Computed values

## rhombohedral scandium chloride (ScCl$_3$) (R-3), biaxially strained by +3% in the (0001) plane
r²SCAN+rVV10 results
remark: without LO-TO splitting
top optical phonon: 341 cm-1

## tetragonal Zr$_2$SrBaO$_6$ (P4/mmm)
PBEsol results
energy relative to the Pmm2 structure: 1.06 meV/atom